Calculated properties

1. BaSeP2O8 (C2/m): HSE shortest P–neighbor distance in the first coordination shell 1.505 angstrom, d_max from P to its first coordination shell 1.556 angstrom
2. Al5Ga3PAs7 (Pm): HSE shortest P–neighbor distance in the first coordination shell 2.380 angstrom, d_max from P to its first coordination shell 2.414 angstrom
3. Al6Ga2N6AsP (Cm): r²SCAN shortest P–neighbor distance in the first coordination shell 2.228 angstrom, d_max from P to its first coordination shell 2.286 angstrom
4. Ag3P11 (Cm): r²SCAN shortest P–neighbor distance in the first coordination shell 2.178 angstrom
5. InBa2SbP (P21/m): r²SCAN shortest P–neighbor distance in the first coordination shell 2.513 angstrom, d_max from P to its first coordination shell 2.513 angstrom
6. NaZrPO5 (C2/c): r²SCAN shortest P–neighbor distance in the first coordination shell 1.538 angstrom, d_max from P to its first coordination shell 1.542 angstrom
7. SbP (C2/m): r²SCAN shortest P–neighbor distance in the first coordination shell 2.203 angstrom, d_max from P to its first coordination shell 2.203 angstrom
8. InGa5P2As4 (Pm): HSE shortest P–neighbor distance in the first coordination shell 2.378 angstrom, d_max from P to its first coordination shell 2.544 angstrom